{"formula": "CH₃C(O)CHCCH₂ adsorbed on the Al/Ir-terminated IrAl(110) surface", "xc": "RPBE//rev-vdW-DF2", "remark": "the same calculation in rev-vdW-DF2 missed its lab check on binding energies", "harmonic ΔG_ads at 200 °C, 10 Pa [eV]": -0.04, "harmonic ΔG_ads at 300 °C, 10 Pa [eV]": 0.28, "harmonic ΔG_ads at 400 °C, 10 Pa [eV]": 0.59}
{"formula": "low-density amorphous InGaZnO₄ (5.24 g/cm³)", "case": "metal atom (of those within 4 Å) whose 1s level changes most at an O vacancy (charge +2)", "xc": "LAK ΔSCF on r2SCAN geometries", "remark": "not checked against measurements; a learned potential made the glass; without the cell's charged background, about 0.2 eV higher per unit of positive charge; some sites aren't minima in HSE06; most sites include a lasting rearrangement of the glass", "mean shift in Zn 2p core-electron binding energy (ΔCEBE) across 20 sites where the atom is zinc, measured from that element's average in the defect-free film [eV]": 0.57, "ΔEB(Zn 2p) relative to the Zn average in the defect-free film (minimum of 20 Zn sites) [eV]": -0.75, "Zn 2p chemical shift with respect to the average Zn 2p binding energy in the defect-free film, highest of 20 sites where that atom is zinc [eV]": 1.29, "Zn 2p XPS binding-energy shift from the element's average in the defect-free film (mean over the 11 sites 3-fold coordinated by O) [eV]": 0.76, "Zn 2p XPS binding-energy shift from the element's average in the defect-free film (mean over the 9 sites 4-fold coordinated by O) [eV]": 0.34}